Calculated properties

compound, case, theory, remark, electric quadrupole interaction constant C_Q(⁶⁷Zn) [MHz]
amorphous InGaZnO4 cooled from the melt at 270 K/ps, "Zn atom (bonded to 4 O at 1.94 to 2.01 Å), pristine structure from quench run 5", LAK on r2SCAN geometries, such values missed their lab check; a learned potential made the glass, 18.5